1. SrAu2In5 (C2/m, #12): HSE06 density of states within about 0.2 eV of the Fermi level 0.295 states/eV per atom
2. ZrTi2Se6 (R-3, #148), +4.5% biaxial strain in the (0001) plane, other dimensions held: GFN1-xTB (tight binding) (remark: doubtful: it relaxed to a cell whose proportions differ from the given one's by over 8%) density of states within about 0.2 eV of the Fermi level 2.018 states/eV per atom, energy relative to the unstrained cell 28.77 meV/atom, mean in-plane stress, positive in tension 4.385 GPa
3. HfNb3Ga2N2 (P3m1, #156): LDA density of states within about 0.2 eV of the Fermi level 0.534 states/eV per atom
4. Zr3Ti3Ge2Si (P-62m, #189): LDA density of states within about 0.2 eV of the Fermi level 0.637 states/eV per atom
5. ZrNbAs (I4/mmm, #139), on the lattice of ZrNbSb: r2SCAN density of states within about 0.2 eV of the Fermi level 0.542 states/eV per atom
6. epsilon1-Cu3Ge (Pmmn, #59), +0.75% biaxial strain in the (001) plane: PBEsol+D3(BJ) density of states within about 0.2 eV of the Fermi level 0.262 states/eV per atom
7. Cu (Im-3m, #229): PBEsol density of states within about 0.2 eV of the Fermi level 0.307 states/eV per atom, mean Fermi velocity 10.86 10⁵ m/s
8. Zr2CoNi (P21/m), -1% biaxial strain in the (001) plane: r²SCAN+rVV10 density of states within about 0.2 eV of the Fermi level 0.811 states/eV per atom, energy relative to the unstrained cell 1.665 meV/atom, mean in-plane stress, positive in tension -1.620 GPa